crystal, symmetry, system, functional, remark, result
Cr4NiGaS8, "I-4m2, No. 119", "neutral V(S) defect (next to 3 Cr and 1 Ga), supercell size: 28 atoms", PBEsol+DMFT, -, largest lasting magnetic moment of any d shell in the paramagnetic regime 3.205 μB; largest instantaneous d-shell magnetic moment 3.432 μB
(101)-oriented MnGaSi surface, "I4/mmm, No. 139", 8.7 Å thick film, r2SCAN+rVV10, doubtful, E_vac − EF 4.36 eV
(110)-oriented CoPtCu surface, "P4mm, No. 99", 5.7 Å thick film, HSE06, -, calculated band gap 0.00 eV
MgCd2Zn2S5, Imm2, -, HSE06, -, heat of formation -1.00 eV atom⁻¹
Ba2LaTaO6, "C2/m, No. 12", "Cl(O) defect (4-fold site), 1-in-24 replacement", PBEsol, -, calculated largest eigenvalue gap in the neighborhood of the Fermi level 3.497 eV; calculated electronic gap between occupied and empty levels 0.000 eV
SrNiH6, "R-3m, No. 166", -, MACE-MPA-0+D3(BJ) (machine-learned potential), -, C44 23.28 GPa; Poisson's ratio (Hill) 0.279; polycrystalline longitudinal sound velocity 4.754 km/s; transverse acoustic velocity vT in polycrystalline form 2.634 km/s; Debye temperature from elastic wave velocities 418.1 K
3R-AgGaO2, -, "Sb(Ag) defect, 1-in-7 replacement", vdW-DF-cx, doubtful: it includes the strain energy of another functional's geometry, ΔE_sub 0.29 eV
Ti2Pt3Zn2, R-3m, "Ga substituting for Zn, 1 in 8", mBEEF, doubtful: it includes the strain energy of another functional's geometry, ΔE_sub -0.15 eV
CrIr5, -, "slab model of the (10-10) surface, ~12 Å thick ({11-20} of the parent hexagonal lattice)", PBEsol+DMFT, -, largest lasting magnetic moment of any d shell in the paramagnetic regime 0.951 μB; largest instantaneous d-shell magnetic moment 2.265 μB; ratio of the quasiparticle effective mass to the band mass 1.232
Li6PO5Cl, "F-43m, No. 216", "neutral Cl(i) defect, 52-atom cell, μi = μi(pure element)", BEEF-vdW, doubtful: it includes the strain energy of another functional's geometry, energy of formation 6.81 eV
Ir4CuGa3, "Fmmm, No. 69", -, r2SCAN, -, calculated band gap 0.00 eV
Sr5MgZn2, Fmmm, "neutral Mg-on-Zn antisite, 32-atom cell", HSE06, -, D(E) averaged from about 0.4 eV below to about 0.4 eV above EF 0.931 states/eV per atom